DFT results

When the (101) surface plane of CdSe [#136] (11.2 Å thick film) is calculated with MACE-MPA-0 (machine-learned potential), the surface energy is 0.27 J/m2.

We ran HISS on the (10-10) surface plane of LaAg3Sb2 [#164] (12.0 Å thick film) (remark: doubtful: it includes the strain energy of another functional's geometry) and found that its surface energy is 0.80 J/m2.

When the (100) surface plane of Sc2HfGe2 [#127] (3.6 Å thick film) is calculated with DFT-r2SCAN, the surface energy is 1.91 J/m2.

When the (110) surface plane of Ta3Nb5 [#123] (9.3 Å thick film) is calculated with MACE-MPA-0 (machine-learned potential), the surface energy is 2.08 J/m2.

We ran DFT-PBEsol on the (110) surface plane of HfTiSe4 [#74] (12.9 Å thick film) and found that its surface energy is 0.49 J/m2.

When the (10-10) surface plane of Nb3CN2 [#189] (4.4 Å thick film) is calculated with DFT-PBEsol, the surface energy is 3.00 J/m2.

When the (001) surface plane of ScCu2Si [#63] (9.5 Å thick film) is calculated with r2SCAN+D3(BJ)-ATM (remark: doubtful: it includes the strain energy of another functional's geometry), the surface energy is 2.04 J/m2.

We ran PET-MAD-S 1.6 (machine-learned potential) on the (101) surface plane of AgSn4 [#125] (6.6 Å thick film) and found that its surface energy is 0.42 J/m2.

When the (001) surface plane of Ti2BN [#63] (9.0 Å thick film) is calculated with HISS (remark: doubtful: it includes the strain energy of another functional's geometry), the surface energy is 3.11 J/m2.

We ran DFT-PBEsol on the (0001) surface of AsTe2 [P-3m1] (10.9 Å film) and found that its surface energy is 0.38 J/m2.

We ran DFT-r2SCAN on the (110) surface of CrPd8 [I4/mmm] (11.6 Å film) (remark: not the ground state) and found that its surface energy is 1.65 J/m2.

We ran DFT-PBEsol on the (110) surface plane of Zn3Al [#123] (5.9 Å thick film) and found that its surface energy is 1.11 J/m2.